Simulation summary

When tetragonal Ca2ScNi3As4 [P-4m2, tetragonal] is calculated with r2SCAN meta-GGA, the wavelength of the reflectance dip is 460 nm and the dip reflectivity R_dip is 36 %. We ran r²SCAN+rVV10 on tetragonal Mg2SnBi [P4/mmm, tetragonal] and found that its wavelength of the reflectance dip is 540 nm and its dip reflectivity R_dip is 53 %. When tetragonal Ba2Pd4GaAs3 [P-4m2, tetragonal] is calculated with r2SCAN meta-GGA, the wavelength of the reflectance dip is 460 nm and the dip reflectivity R_dip is 25 %. We ran r2SCAN meta-GGA on hexagonal LaAuGa [P-6m2, hexagonal] and found that its wavelength of the reflectance dip is 560 nm and its dip reflectivity R_dip is 47 %. We ran r2SCAN meta-GGA on TaRh2 [C2/m] and found that its wavelength of the reflectance dip is 650 nm and its dip reflectivity R_dip is 55 %. When Ti4Rh2N [Fd-3m] is calculated with r2SCAN meta-GGA, the wavelength of the reflectance dip is 570 nm and the dip reflectivity R_dip is 49 %. When Ti4FeIr5 [P4/mmm] is calculated with r2SCAN meta-GGA, the wavelength of the reflectance dip is 670 nm and the dip reflectivity R_dip is 48 %. When tetragonal SrPtSnGe2 [I4mm, tetragonal] is calculated with r2SCAN meta-GGA, the wavelength of the reflectance dip is 460 nm and the dip reflectivity R_dip is 49 %. When cubic Y6Zn23C [Fm-3m, cubic] is calculated with r2SCAN meta-GGA, the wavelength of the reflectance dip is 540 nm and the dip reflectivity R_dip is 55 %. We ran r2SCAN meta-GGA on orthorhombic Mg2InSn3 [Cmmm, orthorhombic] and found that its wavelength of the reflectance dip is 490 nm and its dip reflectivity R_dip is 76 %. We ran r2SCAN meta-GGA on orthorhombic MgTi5Rh6 [Immm, orthorhombic] and found that its wavelength of the reflectance dip is 610 nm and its dip reflectivity R_dip is 43 %. When tetragonal La2Ir [P42/mnm, tetragonal] is calculated with r2SCAN meta-GGA, the wavelength of the reflectance dip is 510 nm and the dip reflectivity R_dip is 32 %. When tetragonal ThSbTe [P4/nmm, tetragonal] is calculated with r²SCAN+rVV10, the wavelength of the reflectance dip is 670 nm and the dip reflectivity R_dip is 29 %. We ran r2SCAN meta-GGA on Mg3Cu4Ga2 [C2/m] and found that its wavelength of the reflectance dip is 460 nm and its dip reflectivity R_dip is 54 %. We ran r²SCAN+rVV10 on Rb(NH3)2Se [C2/c] and found that its wavelength of the reflectance dip is 550 nm and its dip reflectivity R_dip is 6 %. We ran r2SCAN meta-GGA on cubic LaYPtAg [F-43m, cubic] and found that its wavelength of the reflectance dip is 580 nm and its dip reflectivity R_dip is 35 %. We ran r2SCAN meta-GGA on cubic NiZnSn [F-43m, cubic] and found that its wavelength of the reflectance dip is 520 nm and its dip reflectivity R_dip is 43 %. When Sc3SbN2 [P63/mmc] is calculated with r2SCAN meta-GGA, the wavelength of the reflectance dip is 410 nm and the dip reflectivity R_dip is 24 %. When hexagonal Ca2CuAl3 [P63/mmc, hexagonal] is calculated with r2SCAN meta-GGA, the wavelength of the reflectance dip is 650 nm and the dip reflectivity R_dip is 54 %. When LaVON [P4/nmm] is calculated with r2SCAN meta-GGA, the wavelength of the reflectance dip is 450 nm and the dip reflectivity R_dip is 30 %. We ran r2SCAN meta-GGA on cubic YScRu2 [Fm-3m, cubic] and found that its wavelength of the reflectance dip is 420 nm and its dip reflectivity R_dip is 35 %. We ran r2SCAN meta-GGA on MnCoRhGe [F-43m] and found that its wavelength of the reflectance dip is 420 nm and its dip reflectivity R_dip is 41 %. When YV6Sn2Ge4 [P6/mmm] is calculated with r2SCAN meta-GGA, the wavelength of the reflectance dip is 420 nm and the dip reflectivity R_dip is 42 %. We ran r2SCAN meta-GGA on hexagonal TiCo6Si6 [P6/mmm, hexagonal] and found that its wavelength of the reflectance dip is 490 nm and its dip reflectivity R_dip is 40 %. We ran r2SCAN meta-GGA on rhombohedral PdCuZn6 [R-3m, rhombohedral] and found that its wavelength of the reflectance dip is 660 nm and its dip reflectivity R_dip is 54 %. We ran r²SCAN+rVV10 on monoclinic Ba2LaYSe4 [P2/m, monoclinic] and found that its wavelength of the reflectance dip is 550 nm and its dip reflectivity R_dip is 5 %. When cubic MgPt [Pm-3m, cubic] is calculated with r2SCAN meta-GGA, the wavelength of the reflectance dip is 570 nm and the dip reflectivity R_dip is 65 %. When cubic La4Pd12In [Im-3m, cubic] is calculated with r2SCAN meta-GGA, the wavelength of the reflectance dip is 740 nm and the dip reflectivity R_dip is 44 %. When Y2PO [Pmmn] is calculated with r2SCAN meta-GGA, the wavelength of the reflectance dip is 660 nm and the dip reflectivity R_dip is 19 %. When monoclinic La4GeAsS2 [P2/m, monoclinic] is calculated with r²SCAN+rVV10, the wavelength of the reflectance dip is 610 nm and the dip reflectivity R_dip is 27 %. We ran r2SCAN meta-GGA on cubic ZrRhPdZn [F-43m, cubic] and found that its wavelength of the reflectance dip is 600 nm and its dip reflectivity R_dip is 38 %. When Ba2PdGa3 [Fmmm] is calculated with r2SCAN meta-GGA, the wavelength of the reflectance dip is 410 nm and the dip reflectivity R_dip is 33 %.